We ran DFT (PBEsol) on Pd3Sn in Pmmn and found that its maximum distance from Sn to its first-shell neighbors is 2.901 Å.